Computed values

Compound  Symmetry  System  Functional  Remark  Result  experiment
cubic MnNi  Pm-3m, No. 221  with the lattice vectors of BeNi  LDA  -  theoretical band gap 0.0 eV  unstrained MnNi (L1_0, P4/mmm): band gap = 0 eV (a metal, no gap)
tetragonal SrCaTi2O6  P4/mmm, No. 123  -  HSE06  -  theoretical band gap 3.3 eV  -
trigonal MgCuZn4O6  P3m1, No. 156  -  PBE  doubtful  density of states within about 0.4 eV of the Fermi level 0.247 states/eV per atom; spin polarisation near the Fermi level -31.67 %  -
monoclinic ZrPtS4  P2/m, No. 10  +2% [010] uniaxial strain  PBE+D3(BJ)  -  lattice constant a 5.584 Å; lattice constant b 3.681 Å; lattice constant c 5.797 Å; density 5.789 g/cm³; mean distance to the nearest neighbour 2.454 Å; shortest distance from S to its first shell of neighbours 2.431 Å  -